LiBeBO₃ in P1̄, (010) surface, 11.9 Å thick film | HSE06@PBE | electron affinity 1.16 eV
Ga3P2Sb in Imm2, (010) surface, 12.2 Å film | PBE | electron affinity 4.04 eV
Hf₃ZrSSe₇ in Cm, 2D form, 2-layer-thick film | rev-vdW-DF2 | electron affinity 5.31 eV
TiSn2S3Se3 in R3, sheet, 2 layers | HSE06 (remark: doubtful) | electron affinity 5.87 eV
ZnSnO₃ in C2/m, (001) surface, 15.3 Å thick film | WC | electron affinity 6.02 eV
ordered Sb₂Se₁.₅Te₁.₅ in C2/m, 2D form, 1L | HSE06 | electron affinity 4.39 eV
ordered SnS₀.₅Se₀.₅ in R3̄m, (112̄0) surface, 8.4 Å thick film | HSEsol | electron affinity 3.65 eV
ordered Mo₀.₅W₀.₅S₂, 2D form | PBEsol | electron affinity 4.05 eV